{"compound": "Ag2GeHgS2Se2", "space_group": "Fmm2, No. 42", "method": "r2SCAN+rVV10 shifted to the HSE06 gap", "theoretical absorption onset relative to the band gap [eV]": 0.04, "lowest photon energy with direct absorption coefficient α_dir ≥ 10 μm⁻¹ [eV]": 2.12, "absorption coefficient at 589 nm from direct transitions [per μm]": 9.8, "ideal PCE at 0.5 μm absorber thickness (direct transitions only) [%]": 25.4}
{"compound": "C8H8EuNO9", "space_group": "P-1, No. 2", "method": "r2SCAN+rVV10 shifted to the HSE06 gap", "theoretical absorption onset relative to the band gap [eV]": 0.00, "lowest photon energy with direct absorption coefficient α_dir ≥ 10 μm⁻¹ [eV]": 5.86, "absorption coefficient at 589 nm from direct transitions [per μm]": 0.00, "ideal PCE at 0.5 μm absorber thickness (direct transitions only) [%]": 8.4}
{"compound": "C6H8FeKN3O10", "space_group": "P2/c", "method": "r2SCAN+U+rVV10 shifted to the HSE06 gap", "theoretical absorption onset relative to the band gap [eV]": 0.01, "lowest photon energy with direct absorption coefficient α_dir ≥ 10 μm⁻¹ [eV]": 1.63, "ideal PCE at 0.5 μm absorber thickness (direct transitions only) [%]": 19.1}
{"compound": "BaCaP2Zn", "space_group": "Cmc21, No. 36", "method": "r2SCAN+rVV10 shifted to the HSE06 gap", "theoretical absorption onset relative to the band gap [eV]": 0.76, "lowest photon energy with direct absorption coefficient α_dir ≥ 10 μm⁻¹ [eV]": 2.07, "absorption coefficient at 589 nm from direct transitions [per μm]": 10, "ideal PCE at 0.5 μm absorber thickness (direct transitions only) [%]": 10.4}
{"compound": "Cs2TaCl4F2", "space_group": "C2/m", "method": "r2SCAN+rVV10 shifted to the HSE06 gap", "theoretical absorption onset relative to the band gap [eV]": 0.35, "lowest photon energy with direct absorption coefficient α_dir ≥ 10 μm⁻¹ [eV]": 2.87, "absorption coefficient at 589 nm from direct transitions [per μm]": 0.00, "ideal PCE at 0.5 μm absorber thickness (direct transitions only) [%]": 2.1}
{"compound": "AuBr6Cu2Tl2", "space_group": "P-1, No. 2", "method": "r2SCAN+rVV10 shifted to the HSE06 gap", "theoretical absorption onset relative to the band gap [eV]": 0.09, "lowest photon energy with direct absorption coefficient α_dir ≥ 10 μm⁻¹ [eV]": 0.93, "absorption coefficient at 589 nm from direct transitions [per μm]": 5.7, "ideal PCE at 0.5 μm absorber thickness (direct transitions only) [%]": 25.7}
{"compound": "CrMoNbO6", "space_group": "C2/c, No. 15", "method": "r2SCAN+U shifted to the HSE06 gap", "theoretical absorption onset relative to the band gap [eV]": 0.34, "lowest photon energy with direct absorption coefficient α_dir ≥ 10 μm⁻¹ [eV]": 2.89, "absorption coefficient at 589 nm from direct transitions [per μm]": 6.3, "ideal PCE at 0.5 μm absorber thickness (direct transitions only) [%]": 23.4}
{"compound": "Rb3Sc2Te6U", "space_group": "C2/m, No. 12", "method": "r2SCAN+rVV10 shifted to the HSE06 gap", "theoretical absorption onset relative to the band gap [eV]": 0.07, "lowest photon energy with direct absorption coefficient α_dir ≥ 10 μm⁻¹ [eV]": 1.46, "absorption coefficient at 589 nm from direct transitions [per μm]": 4.2, "ideal PCE at 0.5 μm absorber thickness (direct transitions only) [%]": 25.9}